Calculated properties

crystal & space group & method & result \\
\hline
rubidium dititanate & C2/m & hybrid DFT (HSE06) & calculated lowest direct bandgap 5.27 eV; calculated band-gap energy (incl. SOC) 5.26 eV; density ρ 3.84 g/cm3; formation energy with respect to competing phases -17 meV/atom \\
intermetallic FeCoNi$_3$ & P4/mmm & DFT (r2SCAN) & density ρ 8.93 g/cm3; formation energy with respect to competing phases 23 meV/atom; cohesive energy E$_c$ 4.75 eV per atom; Fermi-level density of states 0.55 per eV per atom \\
Ga$_2$GeTe(211) & I$\bar{4}$2d & DFT (r2SCAN) & surface energy γ 0.64 J/m2 \\
Cu16Cd7CrO32 & I-4 & r2SCAN+U & V/N 10.5 Å^3/atom \\